cubic HgY in Pm$\bar{3}$m, #221 | GGA-PBEsol | elastic constant C$_{44}$: 39.69 GPa | Poisson's ratio (Voigt–Reuss–Hill average): 0.330 | polycrystalline longitudinal sound velocity: 3.391 km/s | transverse elastic wave velocity in the polycrystal: 1.708 km/s | Debye temperature from elastic wave velocities: 195.9 K
tetragonal BaLu$_{2}$Ag$_{3}$ in P4/mmm, #123 | PET-OMat-S (machine-learned potential) | elastic constant C$_{44}$: 18.59 GPa | Poisson's ratio (Voigt–Reuss–Hill average): 0.309 | polycrystalline longitudinal sound velocity: 2.908 km/s | transverse elastic wave velocity in the polycrystal: 1.528 km/s | Debye temperature from elastic wave velocities: 171.8 K
hexagonal MgLaZn in P$\bar{6}$2m, #189 | PET-OMat-S (machine-learned potential) | elastic constant C$_{44}$: 23.87 GPa | Poisson's ratio (Voigt–Reuss–Hill average): 0.338 | polycrystalline longitudinal sound velocity: 3.504 km/s | transverse elastic wave velocity in the polycrystal: 1.732 km/s | Debye temperature from elastic wave velocities: 196.3 K
TiVW in P4/nmm | MACE-MPA-0 (machine-learned potential) | elastic constant C$_{44}$: 27.44 GPa | Poisson's ratio (Voigt–Reuss–Hill average): 0.377 | polycrystalline longitudinal sound velocity: 4.739 km/s | transverse elastic wave velocity in the polycrystal: 2.108 km/s | Debye temperature from elastic wave velocities: 283.4 K
trigonal HgZn$_{5}$S$_{3}$Se$_{3}$ in P3m1, #156 | PET-OMat-S+D3(BJ) (machine-learned potential) | elastic constant C$_{44}$: 23.83 GPa | Poisson's ratio (Voigt–Reuss–Hill average): 0.320 | polycrystalline longitudinal sound velocity: 4.314 km/s | transverse elastic wave velocity in the polycrystal: 2.221 km/s | Debye temperature from elastic wave velocities: 264.0 K
tetragonal BeHgGeTe$_{4}$ in I$\bar{4}$, #82 | SevenNet-0 (machine-learned potential) | elastic constant C$_{44}$: 11.64 GPa | Poisson's ratio (Voigt–Reuss–Hill average): 0.339 | polycrystalline longitudinal sound velocity: 2.566 km/s | transverse elastic wave velocity in the polycrystal: 1.266 km/s | Debye temperature from elastic wave velocities: 134.6 K
cubic Cs$_{2}$AuBr in Fm$\bar{3}$m, #225 | GGA-PBEsol | elastic constant C$_{44}$: 9.34 GPa | Poisson's ratio (Voigt–Reuss–Hill average): 0.240 | polycrystalline longitudinal sound velocity: 2.145 km/s | transverse elastic wave velocity in the polycrystal: 1.255 km/s | Debye temperature from elastic wave velocities: 123.7 K
trigonal Ti$_{2}$TaW$_{3}$ in P3m1, #156 | MACE-MPA-0 (machine-learned potential) | elastic constant C$_{44}$: 85.20 GPa | Poisson's ratio (Voigt–Reuss–Hill average): 0.344 | polycrystalline longitudinal sound velocity: 4.780 km/s | transverse elastic wave velocity in the polycrystal: 2.333 km/s | Debye temperature from elastic wave velocities: 306.5 K
hexagonal HfZr$_{2}$B$_{6}$ in P6/mmm, #191 | MACE-MPA-0 (machine-learned potential) | elastic constant C$_{44}$: 250.7 GPa | Poisson's ratio (Voigt–Reuss–Hill average): 0.163 | polycrystalline longitudinal sound velocity: 8.483 km/s | transverse elastic wave velocity in the polycrystal: 5.383 km/s | Debye temperature from elastic wave velocities: 810.3 K
rhombohedral MgZn$_{3}$S$_{2}$Te$_{2}$ in R3m, #160 | PET-OMAD-S (machine-learned potential) | elastic constant C$_{44}$: 20.28 GPa | Poisson's ratio (Voigt–Reuss–Hill average): 0.316 | polycrystalline longitudinal sound velocity: 4.317 km/s | transverse elastic wave velocity in the polycrystal: 2.241 km/s | Debye temperature from elastic wave velocities: 257.6 K
tetragonal SrAg$_{2}$Ga$_{2}$ in I4/mmm, #139 | PET-MAD-S 1.6 (machine-learned potential) (remark: doubtful: it relaxed to a cell whose proportions differ from the given one's by over 8%) | elastic constant C$_{44}$: 29.59 GPa | Poisson's ratio (Voigt–Reuss–Hill average): 0.326 | polycrystalline longitudinal sound velocity: 3.704 km/s | transverse elastic wave velocity in the polycrystal: 1.881 km/s | Debye temperature from elastic wave velocities: 225.4 K
rhombohedral TiSnPtS$_{6}$ in R3, #146 | SevenNet-0+D3(BJ) (machine-learned potential) (remark: doubtful: it relaxed to a cell whose proportions differ from the given one's by over 8%) | elastic constant C$_{44}$: 4.38 GPa | Poisson's ratio (Voigt–Reuss–Hill average): 0.363
hexagonal TiIrAl in P$\bar{6}$2m, #189 | MACE-MPA-0 (machine-learned potential) | elastic constant C$_{44}$: 73.17 GPa | Poisson's ratio (Voigt–Reuss–Hill average): 0.318 | polycrystalline longitudinal sound velocity: 5.150 km/s | transverse elastic wave velocity in the polycrystal: 2.659 km/s | Debye temperature from elastic wave velocities: 357.0 K
hexagonal Mg$_{2}$NiSi in P6$_{3}$/mmc, #194 | MACE-MPA-0 (machine-learned potential) | elastic constant C$_{44}$: 59.90 GPa | Poisson's ratio (Voigt–Reuss–Hill average): 0.224 | polycrystalline longitudinal sound velocity: 6.667 km/s | transverse elastic wave velocity in the polycrystal: 3.975 km/s | Debye temperature from elastic wave velocities: 523.4 K
tetragonal CsRbNa$_{2}$Se$_{2}$ in P4mm, #99 | PET-MAD-S 1.6 (machine-learned potential) | elastic constant C$_{44}$: 8.81 GPa | Poisson's ratio (Voigt–Reuss–Hill average): 0.281 | polycrystalline longitudinal sound velocity: 3.083 km/s | transverse elastic wave velocity in the polycrystal: 1.702 km/s | Debye temperature from elastic wave velocities: 177.4 K
TaZrN in P4/nmm | PET-OMAD-S (machine-learned potential) | elastic constant C$_{44}$: 55.48 GPa | Poisson's ratio (Voigt–Reuss–Hill average): 0.307 | polycrystalline longitudinal sound velocity: 4.816 km/s | transverse elastic wave velocity in the polycrystal: 2.542 km/s | Debye temperature from elastic wave velocities: 346.6 K
hexagonal ZrNi$_{3}$Si$_{2}$ in P6/mmm, #191 | r²SCAN (remark: doubtful) | elastic constant C$_{44}$: 110.3 GPa | Poisson's ratio (Voigt–Reuss–Hill average): 0.247 | polycrystalline longitudinal sound velocity: 7.157 km/s | transverse elastic wave velocity in the polycrystal: 4.149 km/s | Debye temperature from elastic wave velocities: 584.6 K
RbK2ReO4 in I-4 | SevenNet-0 (machine-learned potential) | elastic constant C$_{44}$: 6.36 GPa | Poisson's ratio (Voigt–Reuss–Hill average): 0.365 | polycrystalline longitudinal sound velocity: 3.314 km/s | transverse elastic wave velocity in the polycrystal: 1.526 km/s | Debye temperature from elastic wave velocities: 186.0 K
tetragonal YAu$_{5}$As in P4/mmm, #123 | MACE-MPA-0 (machine-learned potential) | elastic constant C$_{44}$: 3.61 GPa | Poisson's ratio (Voigt–Reuss–Hill average): 0.458 | polycrystalline longitudinal sound velocity: 2.607 km/s | transverse elastic wave velocity in the polycrystal: 0.730 km/s | Debye temperature from elastic wave velocities: 90.36 K
trigonal InAl$_{5}$P$_{3}$Sb$_{3}$ in P3m1, #156 | GGA-PBEsol | elastic constant C$_{44}$: 27.15 GPa | Poisson's ratio (Voigt–Reuss–Hill average): 0.287 | H$_{V}$ (empirical estimate): 4.556 GPa | polycrystalline longitudinal sound velocity: 5.110 km/s | transverse elastic wave velocity in the polycrystal: 2.792 km/s | Debye temperature from elastic wave velocities: 315.7 K
Ba4N2FBr in R-3m | PET-MAD-S 1.6 (machine-learned potential) | elastic constant C$_{44}$: 24.42 GPa | Poisson's ratio (Voigt–Reuss–Hill average): 0.273 | polycrystalline longitudinal sound velocity: 3.735 km/s | transverse elastic wave velocity in the polycrystal: 2.088 km/s | Debye temperature from elastic wave velocities: 233.1 K
rhombohedral Ti$_{3}$Ru$_{4}$Ir in R$\bar{3}$m, #166 | PET-MAD-S 1.6 (machine-learned potential) | elastic constant C$_{44}$: 80.57 GPa | Poisson's ratio (Voigt–Reuss–Hill average): 0.367 | polycrystalline longitudinal sound velocity: 5.070 km/s | transverse elastic wave velocity in the polycrystal: 2.322 km/s | Debye temperature from elastic wave velocities: 320.7 K
Ag3CuAl2 in P3m1 | EAM (force field) | elastic constant C$_{44}$: 22.22 GPa | Poisson's ratio (Voigt–Reuss–Hill average): 0.364 | polycrystalline longitudinal sound velocity: 4.363 km/s | transverse elastic wave velocity in the polycrystal: 2.017 km/s | Debye temperature from elastic wave velocities: 266.8 K
tetragonal MgCdHg$_{2}$S$_{4}$ in I$\bar{4}$2m, #121 | PET-OMAD-S (machine-learned potential) | elastic constant C$_{44}$: 24.75 GPa | Poisson's ratio (Voigt–Reuss–Hill average): 0.370 | polycrystalline longitudinal sound velocity: 3.763 km/s | transverse elastic wave velocity in the polycrystal: 1.707 km/s | Debye temperature from elastic wave velocities: 197.6 K
rhombohedral SrMgTe$_{2}$ in R$\bar{3}$m, #166 | PET-OMAD-S (machine-learned potential) | elastic constant C$_{44}$: 27.33 GPa | Poisson's ratio (Voigt–Reuss–Hill average): 0.259 | polycrystalline longitudinal sound velocity: 3.793 km/s | transverse elastic wave velocity in the polycrystal: 2.163 km/s | Debye temperature from elastic wave velocities: 229.1 K
rhombohedral SrCu$_{2}$Al in R$\bar{3}$m, #166 | PET-MAD-S 1.6 (machine-learned potential) | elastic constant C$_{44}$: 13.81 GPa | Poisson's ratio (Voigt–Reuss–Hill average): 0.281 | polycrystalline longitudinal sound velocity: 4.344 km/s | transverse elastic wave velocity in the polycrystal: 2.398 km/s | Debye temperature from elastic wave velocities: 286.9 K
hexagonal Ti$_{4}$CuInN$_{2}$ in P$\bar{6}$m2, #187 | PET-OMat-S (machine-learned potential) | elastic constant C$_{44}$: 65.58 GPa | Poisson's ratio (Voigt–Reuss–Hill average): 0.270 | polycrystalline longitudinal sound velocity: 6.269 km/s | transverse elastic wave velocity in the polycrystal: 3.521 km/s | Debye temperature from elastic wave velocities: 488.9 K
rhombohedral InAl$_{4}$N$_{5}$ in R$\bar{3}$m, #166 | PET-MAD-S 1.6+D3(BJ) (machine-learned potential) | elastic constant C$_{44}$: 152.7 GPa | Poisson's ratio (Voigt–Reuss–Hill average): 0.221 | polycrystalline longitudinal sound velocity: 9.434 km/s | transverse elastic wave velocity in the polycrystal: 5.649 km/s | Debye temperature from elastic wave velocities: 894.1 K
tetragonal MgNbPt$_{2}$ in P4/mmm, #123 | PET-OMAD-S (machine-learned potential) | elastic constant C$_{44}$: 107.3 GPa | Poisson's ratio (Voigt–Reuss–Hill average): 0.286 | polycrystalline longitudinal sound velocity: 4.485 km/s | transverse elastic wave velocity in the polycrystal: 2.457 km/s | Debye temperature from elastic wave velocities: 326.0 K
tetragonal Cu$_{2}$Bi$_{2}$O$_{2}$SSe in P4mm, #99 | MACE-MPA-0+D3(BJ) (machine-learned potential) | elastic constant C$_{44}$: 32.21 GPa | Poisson's ratio (Voigt–Reuss–Hill average): 0.335
trigonal LiYTe$_{2}$ in P3m1, #156 | PET-MAD-S 1.6 (machine-learned potential) | elastic constant C$_{44}$: 4.89 GPa | Poisson's ratio (Voigt–Reuss–Hill average): 0.321
ilmenite cadmium metastannate | r²SCAN | elastic constant C$_{44}$: 35.62 GPa | Poisson's ratio (Voigt–Reuss–Hill average): 0.352 | polycrystalline longitudinal sound velocity: 5.566 km/s | transverse elastic wave velocity in the polycrystal: 2.658 km/s | Debye temperature from elastic wave velocities: 377.4 K [expt.: CdSnO3 (perovskite structure, Pnma): longitudinal speed of sound = 6.33 km/s (polycrystal), transverse speed of sound = 3.38 km/s (polycrystal)]